MnTi$_{2}$S$_{4}$ in R3m / r2SCAN / magnetization M 0.00 Bohr magnetons per atom
CsK$_{2}$TcBr$_{8}$ in P2/m / r2SCAN+rVV10 / magnetization M 0.00 Bohr magnetons per atom
ordered Rb$_{1.5}$Na$_{0.5}$PaTe$_{3}$ in C2/m / r2SCAN+rVV10 / magnetization M 0.00 Bohr magnetons per atom
FeCoB2 in Pmc21 / r2SCAN / magnetization M 0.00 Bohr magnetons per atom